compound, space group, case, method, remark, result
ordered Mg₂PdGa₀.₅Al₀.₅, "P6̄m2, #187", "gold dopant on a palladium site (next to 3 Al and 8 Mg), 1 of 8 replaced", r2SCAN+SOC, doubtful, ΔE_sub 0.2 eV
SrH₂PbO₂Br₂, "Cm, #8", -, DFT-HSE06, -, calculated largest energy gap near the Fermi level 4.237 eV; calculated HOMO-LUMO gap 4.237 eV
Cd₅ZnTe₆, "Pm, #6", -, DFT-r2SCAN, -, a 7.947 angstrom; unit-cell parameter b 4.578 angstrom; unit-cell parameter c 11.24 angstrom
ZrW₂MoS₈, "Pmm2, #25", -, rSCAN, -, R(589 nm) 33.04 %; refractive index at a wavelength of 589 nm 3.567; imaginary part of the refractive index at 589 nm 0.673; refractive index at a wavelength of 193 nm 2.247; imaginary part of the refractive index at 193 nm 2.230
Y₂Pd₃RhGe₄, "C222, #21", "nickel dopant on a palladium site (4-fold site), 1 of 9 replaced", DFT-r2SCAN, -, a 5.839 angstrom; unit-cell parameter b 5.847 angstrom; unit-cell parameter c 10.47 angstrom; average distance from the dopant site to its 4 nearest neighbors 2.371 angstrom; change in average atomic volume -0.700 %
AuBiOSe, "P2₁, #4", "nitrogen dopant on an oxygen site (site 1 of 2), 1 of 8 replaced", DFT-HSE06, -, calculated largest energy gap near the Fermi level 1.141 eV; calculated HOMO-LUMO gap 0.000 eV
MgCu₂SiSe₃Te, "Cm, #8", -, r2SCAN+SOC, -, V/N 23 Å^3/atom
Al₄Hf₂ZrC₆, "R3m, #160", "neutral carbon-site vacancy (site 1 of 6), 52-atom supercell, elemental reference states", DFT-PBEsol, -, energy of formation 1.8 eV
Ge9C, Imm2, "(100) surface, 3.8 Å film", DFT-r2SCAN, -, average nearest-neighbor distance 2.205 angstrom; geometric slab thickness excluding atomic radii 2.984 angstrom; minimum distance between any two atoms 1.871 angstrom
ordered Sn₀.₆Ge₀.₄S₀.₄Se₁.₆, "Cm, #8", "ultrathin sheet, 2-layer-thick film", DFT (LDA), doubtful, valence band maximum below the vacuum level 6.0 eV
CoTeS2, R-3m, "neutral Co vacancy, 28-atom cell, from the pure elements", r2SCAN+rVV10, -, energy of formation 1.9 eV
Pb₇S₅Se₂, "R3̄m, #166", "neutral lead-site vacancy (site 3 of 4), 42 atoms per supercell", DFT-r2SCAN, -, mean outward NN displacement Δr around the defect 0.133 angstrom; maximum host-atom displacement 0.145 angstrom